* freestanding nanosheet of polar Pmn2_1-phase HfO2 with (011) faces and 5 cation layers, indexed on a 3.4 × 5.1 × 3.8 Å cell, at -1.5% biaxial strain, bare, faces named by its polarization as cut: r2SCAN+rVV10 (remark: not checked against measurements; the film left that phase as it relaxed, and what it became depends on the search) effective CN in cation plane 1, counted from the surface toward which the polarization points 5.9, effective CN in cation plane 2, counted from the surface toward which the polarization points 6.7, effective CN in cation plane 3, counted from the surface toward which the polarization points 6.7, effective CN in cation plane 4, counted from the surface toward which the polarization points 6.7, effective CN in cation plane 5, counted from the surface toward which the polarization points 5.9
* unsupported 5-cation-layer Hf0.5Zr0.5O2 (111) slab cleaved from the monoclinic P21/c phase, Hf and Zr on alternating planes, each surface covered with 3 NH3 per 49 Å² cell: r2SCAN+rVV10 (remark: not checked against measurements) ECoN in cation layer 1 from the surface (mean of both sides) 6.3, ECoN in cation layer 2 from the surface (mean of both sides) 6.7, ECoN in cation layer 3 from the surface (mean of both sides) 6.7
* a free-standing (100) film of 6 cation layers cut from non-polar orthorhombic (Pbcn) ZrO2, indexed on a 5.0 × 5.6 × 5.2 Å cell, in-plane lattice relaxed, with areas as cut, bare: r2SCAN+rVV10 (remark: not checked against measurements; the Pbcn crystal isn't quite a minimum; the film left that phase as it relaxed, and what it became depends on the search) ECoN in cation layer 1 from the surface (mean of both sides) 5.2, ECoN in cation layer 2 from the surface (mean of both sides) 6.7, ECoN in cation layer 3 from the surface (mean of both sides) 6.7